NbSi (Cmcm) | r²SCAN | interband ε_2 at 0.5 eV: 31 | interband ε_2 at 0.75 eV: 21 | interband ε_2 at 1 eV: 30 | interband ε_2 at 1.25 eV: 27 | interband ε_2 at 1.5 eV: 21 | interband ε_2 at 2 eV: 20
NiIrSb (#129) | r²SCAN | interband ε_2 at 0.5 eV: 21 | interband ε_2 at 0.75 eV: 34 | interband ε_2 at 1 eV: 44 | interband ε_2 at 1.25 eV: 32 | interband ε_2 at 1.5 eV: 25 | interband ε_2 at 2 eV: 21
Y₂Ir₄InSi₃ (#115) | r²SCAN | interband ε_2 at 3 eV: 10 | interband ε_2 at 5 eV: 7.6
MgHfIrCu (#216) | r²SCAN | interband ε_2 at 3 eV: 14 | interband ε_2 at 5 eV: 11
ScPdPt (#63) | r²SCAN | interband ε_2 at 3 eV: 14 | interband ε_2 at 5 eV: 8.2
Zr4InPN2 (P-6m2) | r²SCAN | interband ε_2 at 3 eV: 17 | interband ε_2 at 5 eV: 7.8
Rh₈Pt (#139) | r²SCAN | interband ε_2 at 0.5 eV: 102 | interband ε_2 at 0.75 eV: 69 | interband ε_2 at 1 eV: 60 | interband ε_2 at 1.25 eV: 53 | interband ε_2 at 1.5 eV: 45 | interband ε_2 at 2 eV: 30
Sc5Ni2Pd (I4/mcm) | r²SCAN | interband ε_2 at 3 eV: 12 | interband ε_2 at 5 eV: 6.2
Sr₂Pd₃Si₅ (#72) | r²SCAN | interband ε_2 at 3 eV: 9.0 | interband ε_2 at 5 eV: 7.5
HfTaGa (#46) | r²SCAN | interband ε_2 at 0.5 eV: 53 | interband ε_2 at 0.75 eV: 34 | interband ε_2 at 1 eV: 32 | interband ε_2 at 1.25 eV: 29 | interband ε_2 at 1.5 eV: 23 | interband ε_2 at 2 eV: 19
TmNi₃Ga₂ (#191) | r²SCAN | interband ε_2 at 0.5 eV: 80 | interband ε_2 at 0.75 eV: 53 | interband ε_2 at 1 eV: 31 | interband ε_2 at 1.25 eV: 23 | interband ε_2 at 1.5 eV: 24 | interband ε_2 at 2 eV: 20
ScPtAg₂ (#139) | r²SCAN | interband ε_2 at 3 eV: 17 | interband ε_2 at 5 eV: 5.9
La2NiAu2 (C2/m) | r²SCAN | interband ε_2 at 3 eV: 9.2 | interband ε_2 at 5 eV: 5.4
NbPtGe (#62) | r²SCAN | interband ε_2 at 0.5 eV: 52 | interband ε_2 at 0.75 eV: 28 | interband ε_2 at 1 eV: 25 | interband ε_2 at 1.25 eV: 26 | interband ε_2 at 1.5 eV: 28 | interband ε_2 at 2 eV: 22
ScMg₃Zn₄ (#139) | r²SCAN | interband ε_2 at 0.5 eV: 52 | interband ε_2 at 0.75 eV: 60 | interband ε_2 at 1 eV: 64 | interband ε_2 at 1.25 eV: 38 | interband ε_2 at 1.5 eV: 30 | interband ε_2 at 2 eV: 20
SrIr₂Ga₂ (#70) | r²SCAN | interband ε_2 at 0.5 eV: 58 | interband ε_2 at 0.75 eV: 46 | interband ε_2 at 1 eV: 29 | interband ε_2 at 1.25 eV: 23 | interband ε_2 at 1.5 eV: 19 | interband ε_2 at 2 eV: 14
Pt2PdSb (P4/mmm) | r²SCAN | interband ε_2 at 3 eV: 17 | interband ε_2 at 5 eV: 8.2
Sr₂NiPt₂ (#71) | r²SCAN | interband ε_2 at 0.5 eV: 63 | interband ε_2 at 0.75 eV: 26 | interband ε_2 at 1 eV: 22 | interband ε_2 at 1.25 eV: 16 | interband ε_2 at 1.5 eV: 14 | interband ε_2 at 2 eV: 14
Sr₂Pd₃PtSi₄ (#115) | r²SCAN | interband ε_2 at 0.5 eV: 51 | interband ε_2 at 0.75 eV: 51 | interband ε_2 at 1 eV: 38 | interband ε_2 at 1.25 eV: 26 | interband ε_2 at 1.5 eV: 19 | interband ε_2 at 2 eV: 9.4
GaAlBi (#11) | r²SCAN | interband ε_2 at 0.5 eV: 88 | interband ε_2 at 0.75 eV: 76 | interband ε_2 at 1 eV: 72 | interband ε_2 at 1.25 eV: 61 | interband ε_2 at 1.5 eV: 39 | interband ε_2 at 2 eV: 24
La₂RhAgZn (#11) | r²SCAN | interband ε_2 at 3 eV: 13 | interband ε_2 at 5 eV: 5.7
Ba₅SiAt₄ (#87) | r²SCAN+rVV10 | interband ε_2 at 3 eV: 2.5 | interband ε_2 at 5 eV: 3.9
YNiCuGa₂ (#119) | r²SCAN | interband ε_2 at 0.5 eV: 65 | interband ε_2 at 0.75 eV: 35 | interband ε_2 at 1 eV: 23 | interband ε_2 at 1.25 eV: 15 | interband ε_2 at 1.5 eV: 11 | interband ε_2 at 2 eV: 8.4
LaY4Bi5 (Immm) | r²SCAN+rVV10 | interband ε_2 at 0.5 eV: 3.2 | interband ε_2 at 0.75 eV: 1.9 | interband ε_2 at 1 eV: 11 | interband ε_2 at 1.25 eV: 15 | interband ε_2 at 1.5 eV: 14 | interband ε_2 at 2 eV: 13